Computed values

Crystal & Space group & System & Functional & Cell volume per atom [Å3/atom] \\
\hline
Cu₂GeTe₃ (copper germanium telluride) & Cm & ordered Cm structure & GGA-PBEsol & 26.5 \\
Ga₃Ge₂ & R-3m & - & GGA-PBEsol & 18.9 \\